Computed values

Calculations on Al13Ta2Hf2NaSi (P4/nmm, tetragonal) with DFT-PBEsol yield a shear modulus of 76 GPa and a Young's modulus of 180 GPa.
Calculations on Pd5LaRb2As2 (Cmcm, orthorhombic) with DFT-r2SCAN yield a shear modulus of 13 GPa and a Young's modulus of 36 GPa.
Calculations on AuGe2 (Cmcm, orthorhombic) with DFT-r2SCAN yield a shear modulus of 32 GPa and a Young's modulus of 84 GPa.
With DFT-r2SCAN, we obtain for Pt8Co (I4/mmm, tetragonal) a shear modulus of 87 GPa and a Young's modulus of 235 GPa.
Calculations on PdRb2Si5S12 (P4/n, tetragonal) with DFT-r2SCAN yield a shear modulus of 8 GPa and a Young's modulus of 21 GPa.
Calculations on Tl2CdGeS4 (I-42m) with DFT-r2SCAN yield a shear modulus of 12 GPa and a Young's modulus of 32 GPa.
Calculations on GaInTe2 (Cm, monoclinic) with DFT-r2SCAN yield a shear modulus of 10 GPa and a Young's modulus of 24 GPa.
Calculations on Ta3RuY12O28 (P2, monoclinic) with DFT-r2SCAN yield a shear modulus of 86 GPa and a Young's modulus of 217 GPa.
With DFT-r2SCAN, we obtain for AlW3 (P4/nmm, tetragonal) a shear modulus of 126 GPa and a Young's modulus of 324 GPa.
Calculations on Ir2RhLa6 (C2/c, monoclinic) with DFT-r2SCAN yield a shear modulus of 15 GPa and a Young's modulus of 38 GPa.
With DFT-r2SCAN, we obtain for VTiO4 (Pca2_1, orthorhombic) a shear modulus of 94 GPa and a Young's modulus of 239 GPa.
Calculations on Ti6NaO12 (C2/m, monoclinic) with DFT-r2SCAN yield a shear modulus of 60 GPa and a Young's modulus of 159 GPa.
With r2SCAN+rVV10, we obtain for AlGaN2 (Pmc2_1, orthorhombic) a shear modulus of 122 GPa and a Young's modulus of 306 GPa.
Experimentally, CdS (P63mc) has a Young's modulus of 45 GPa. Experimentally, CdS (hexagonal, P63mc) has a shear modulus of 15 GPa (polycrystal, 293 K). With r2SCAN+rVV10, we obtain for CdS (P63/mmc) a shear modulus of 20 GPa and a Young's modulus of 55 GPa.
Calculations on Ga2Ta3B4 (Immm, orthorhombic) with DFT-r2SCAN yield a shear modulus of 151 GPa and a Young's modulus of 370 GPa.
Calculations on Ga2Ti5C3 (R-3m, rhombohedral) with DFT-r2SCAN yield a shear modulus of 129 GPa and a Young's modulus of 306 GPa.
With r2SCAN+rVV10, we obtain for AgMgGaSe3 (Cm) a shear modulus of 15 GPa and a Young's modulus of 42 GPa.
Calculations on W8VO25 (P-1, triclinic) with DFT-r2SCAN yield a shear modulus of 73 GPa and a Young's modulus of 192 GPa.
Calculations on AlAu6Ta2 (C2/m, monoclinic) with DFT-r2SCAN yield a shear modulus of 51 GPa and a Young's modulus of 140 GPa.
Calculations on NiAl2O4 (Fd-3m) with DFT-r2SCAN yield a shear modulus of 66 GPa and a Young's modulus of 180 GPa.
With DFT-r2SCAN, we obtain for TlBO2 (P-1, triclinic) a shear modulus of 6 GPa and a Young's modulus of 16 GPa.
Calculations on In2CaAs2 (R-3m, rhombohedral) with DFT-r2SCAN yield a shear modulus of 34 GPa and a Young's modulus of 83 GPa.
With DFT-r2SCAN, we obtain for TiAlAcSrO6 (P4/nmm, tetragonal) a shear modulus of 122 GPa and a Young's modulus of 301 GPa.
With DFT-r2SCAN, we obtain for Rh4Y5Ge10 (P4/mbm, tetragonal) a shear modulus of 56 GPa and a Young's modulus of 144 GPa.
Calculations on WTa2Te (P4/nmm, tetragonal) with r2SCAN+rVV10 yield a shear modulus of 44 GPa and a Young's modulus of 113 GPa.
Calculations on HfTe3 (P2_1/m, monoclinic) with r2SCAN+D4 yield a shear modulus of 18 GPa and a Young's modulus of 44 GPa.
With DFT-r2SCAN, we obtain for Zr2Sc2N3 (C2/m, monoclinic) a shear modulus of 116 GPa and a Young's modulus of 285 GPa.
Calculations on AlScLu (P4mm, tetragonal) with DFT-r2SCAN yield a shear modulus of 41 GPa and a Young's modulus of 102 GPa.
Calculations on AcRhSi3 (C2/m) with DFT-r2SCAN yield a shear modulus of 50 GPa and a Young's modulus of 132 GPa.
Calculations on PtSc4Sb4 (P-43m, cubic) with DFT-r2SCAN yield a shear modulus of 31 GPa and a Young's modulus of 82 GPa.
With r2SCAN+rVV10, we obtain for In2CuAsSe2 (I-4m2, tetragonal) a shear modulus of 24 GPa and a Young's modulus of 65 GPa.
With DFT-r2SCAN, we obtain for K2As3 (Fddd, orthorhombic) a shear modulus of 9 GPa and a Young's modulus of 22 GPa.